Computed values

1. F diffusion along the coincidence interface of Rh(111) with N-terminated WC-type TaN(0001), matched at 16:13 surface cells, rotated by 13.9°, TaN strained by 1.5% and 1.5%: RPBE (remark: the same calculation in r2SCAN missed its lab check; an idealized interface) energy of F in the substitutional position above its ground-state configuration there 0.22 eV, energy of the F–vacancy pair on the Rh lattice sites above the F ground-state configuration there 0.00 eV